| crystal | symmetry | case | theory | remark | result | experiment |
|---|---|---|---|---|---|---|
| LT-TiPtGe | - | uniaxially strained by +2% along [001], zero transverse strain | DSH | - | calculated smallest direct gap 2.356 eV | - |
| MgPt$_2$Ga | P4/mmm | - | PBEsol | - | elastic constant C13 135.4 GPa; elastic constant C33 231.7 GPa; elastic constant C44 73.10 GPa; Poisson's ratio (Hill average) 0.319; longitudinal speed of sound in a polycrystal 4.422 km/s; transverse speed of sound in a polycrystal 2.279 km/s | - |
| FeCo$_2$In$_3$Ga | C2/m | - | r²SCAN | doubtful: the reference from which the result counts may be unsound | energy of mixing from FeCo2In4 and FeCo2Ga4 in the I4/mmm structure 6.265 meV/atom | - |
| Hf$_2$SnS$_4$Se$_2$ | P$\bar{3}$m1 | - | r2SCAN+D3(BJ) | - | volume 23.7 Å³ per atom | - |
| MgIn$_3$ | I4/mmm | lattice parameters set to TiIn$_3$ values | r²SCAN | - | lowest optical phonon at the zone centre (negative if imaginary) 71.62 cm⁻¹ | - |
| KGdTe$_2$ | R$\bar{3}$m | ε_[0001] = -0.8%, uniaxial | PBEsol | - | largest spin moment on one atom 6.954 μB; energy relative to the unstrained cell 0.242 meV/atom; uniaxial stress, positive in tension -0.277 GPa | - |
| HfNb3PdIn | P1 | - | PBEsol | - | transverse speed of sound in a polycrystal 2.198 km/s; elastic Debye temperature 281.5 K | - |
| hexagonal lanthanum oxide | P$\bar{3}$m1 | uniaxially strained by +1.5% along [1$\bar{1}$00], zero transverse strain | r²SCAN | - | static dielectric constant 28.4 | unstrained La2O3 (hexagonal, P-3m1): static permittivity 30 |
| FeCr$_2$SnO$_6$ | R3 | - | MACE-MPA-0 (machine-learned potential) | - | bulk modulus 179 GPa | - |
| K$_2$CdGeTe$_4$ | I$\bar{4}$ | - | HSE06 | - | formation energy -0.67 eV per atom | - |
| Cs$_2$SrH$_4$ | I4/mmm | - | HSE06 | - | volume 26.4 Å³ per atom | - |
| L12 titanium trialuminide | - | ε_[110] = +1%, uniaxial | PET-OMAD-S (machine-learned potential) | - | volume 15.5 Å³ per atom | - |
| Ba2Zn4BiP3 | C222 | - | r²SCAN | - | density 6.196 g/cm³; mean distance to the nearest neighbour 2.734 Å; lattice constant a 6.426 Å; lattice constant b 9.982 Å; lattice constant c 7.003 Å; mean distance from Bi to its 4 nearest neighbours 2.859 Å | - |
| ordered AlP$_{0.5}$As$_{0.5}$ | R$\bar{3}$m | - | PET-OMat-S (machine-learned potential) | - | shear modulus (Hill average) 47.96 GPa; Young's modulus (Hill average) 122.0 GPa; elastic constant C11 155.3 GPa; elastic constant C12 58.01 GPa; elastic constant C13 59.25 GPa; elastic constant C33 141.8 GPa | - |
| Ba$_4$Hg | I4/m | - | AM05 | doubtful: it includes the strain energy of another functional's geometry | formation energy -0.22 eV per atom | - |
| bismuth stannate | C2/m | - | r2SCAN+D3(BJ)-ATM | - | mean electron effective mass 0.58 electron masses | - |
| TaWGe$_2$Si$_2$ | C2/m | - | r2SCAN+D3(BJ)+SOC | - | formation energy -0.19 eV per atom | - |
| TaAu | Cmme | pressurized to 5 GPa | LDA | - | calculated band gap 0.00 eV | - |
| CdBe$_3$S$_4$ | R3m | pressurized to 0.5 GPa | r²SCAN | - | volume 16.7 Å³ per atom | - |
| K2In2As2O | C2/m | - | PBEsol | - | volume 25.4 Å³ per atom | - |
| Pb$_4$ZnSSe$_4$ | R3m | - | PBEsol+U | - | calculated smallest direct gap 1.231 eV | - |
| ordered Hf$_{0.5}$Zr$_{0.5}$SiAs | P4mm | - | r²SCAN | - | resistivity at 300 K 19.2 μΩ cm | - |
| Ga5PAs4 | I-4m2 | on the lattice of In5PAs4 | r2SCAN+D3(BJ) | - | calculated band gap 0.00 eV | GaP0.2As0.8 (alloy, F-43m): band gap 1.67 eV (polycrystal, 1e+17 carriers per cm³, 300 K, direct, electroreflectance) |
| BaCaLa$_2$Rh | P4/mmm | - | r²SCAN | - | density of states within about 0.2 eV of the Fermi level 0.919 states/eV per atom; Drude plasma energy (mean over directions) 2.563 eV; Drude plasma energy (in the basal plane) 2.698 eV; Drude plasma energy (along c) 2.270 eV; resistivity times mean free path, ρλ (mean over directions) 25.80 10⁻¹⁶ Ω m²; resistivity times mean free path, ρλ (in the basal plane) 24.16 10⁻¹⁶ Ω m² | - |